Computed values

Si(CH3)(OH) adsorbed on W(110)
functional: rev-vdW-DF2
shortest bond from adsorbate Si to surface W: 2.52 Å
shortest bond from adsorbate O to surface W: 2.22 Å
C-H bond length within the adsorbate: 1.10 Å
C-Si bond length within the adsorbate: 1.88 Å
Si-O bond length within the adsorbate: 1.82 Å
O-H bond length within the adsorbate: 0.98 Å